reaction Ti(N(CH3)2)2(CH3)Cl* → Ti(N(CH3)2)2Cl* + CH3* on Al-terminated γ-TiAl(110) / rev-vdW-DF2 / Ti-C bond length in the transition state (breaking bond) 3.45 angstrom / magnitude of the TS imaginary frequency with the slab atoms held fixed 44 cm-1 / net Bader charge of the adsorbate at the transition state -1.59 e / zero-point energy correction to the forward activation energy -0.03 eV
the reaction Ti(CH3CH(CH2)CH3)CpCl2* → TiCpCl2* + CH3CH(CH2)CH3* on Al-terminated Al3Ti(110) / rev-vdW-DF2 (remark: the saddle is mainly another motion than the bond's breaking) / Ti-C bond length in the transition state (breaking bond) 4.04 angstrom / magnitude of the TS imaginary frequency with the slab atoms held fixed 66 cm-1 / net Bader charge of the adsorbate at the transition state -1.98 e / zero-point energy correction to the forward activation energy -0.04 eV
the reaction Ti(CH2)* → Ti* + CH2* on Si-terminated C49-TiSi2(021) (axes a < c < b) / rev-vdW-DF2 (remark: the saddle has no imaginary mode on a rigid slab; an earlier saddle may be higher) / Ti-C bond length in the transition state (breaking bond) 2.96 angstrom / net Bader charge of the adsorbate at the transition state -0.08 e / zero-point energy correction to the forward activation energy 0.01 eV